First-principles data

ZrWO5 in Pmn21 by LDA => enthalpy of formation -2.94 eV atom⁻¹
Sn2Ge5C in P3m1, no. 156 by PBEsol => enthalpy of formation 0.47 eV atom⁻¹
PbGeO3 (lead metagermanate) in Cmcm, no. 63 by MACE-MPA-0+D3(BJ) (machine-learned potential) => enthalpy of formation -1.54 eV atom⁻¹
Pb2GeSe3 in P3m1, no. 156 by PBE (remark: doubtful: it includes the strain energy of another functional's geometry) => enthalpy of formation -0.41 eV atom⁻¹
TlPbBr3 in Pm-3m, no. 221 by PBE => enthalpy of formation -0.90 eV atom⁻¹
GaAlAsSb in R3m by LDA => enthalpy of formation -0.21 eV atom⁻¹
TaW2N3 in Amm2, no. 38 by MACE-MPA-0 (machine-learned potential) => enthalpy of formation -0.53 eV atom⁻¹
Ag2Bi2Se3S in Imm2 by PBE => enthalpy of formation -0.22 eV atom⁻¹
Mn3Co3Sn2 in P4mm, no. 99 by r2SCAN (remark: not the ground state; doubtful: it includes the strain energy of another functional's geometry) => enthalpy of formation 0.08 eV atom⁻¹
ordered In0.75Ga0.25Te0.5Se0.5 in P3m1, no. 156 by r2SCAN+D4 (remark: doubtful: it includes the strain energy of another functional's geometry) => enthalpy of formation -0.54 eV atom⁻¹
Hf3VCN3 in I4mm by MACE-MPA-0 (machine-learned potential) => enthalpy of formation -1.45 eV atom⁻¹
ordered Ga0.5Al0.5As in P2/m, no. 10 by PET-OMat-S (machine-learned potential) => enthalpy of formation -0.22 eV atom⁻¹
Gd2Ru12As7 in P-3 by PBE+U => enthalpy of formation -0.35 eV atom⁻¹
HfMoAs2O2 in C2/m, no. 12 by r2SCAN => enthalpy of formation -1.53 eV atom⁻¹
In6AlAs7 in R3m, no. 160 by PBE => enthalpy of formation -0.26 eV atom⁻¹
Pt2NBr in P-4m2, no. 115 by SCAN (remark: doubtful: it includes the strain energy of another functional's geometry) => enthalpy of formation 0.42 eV atom⁻¹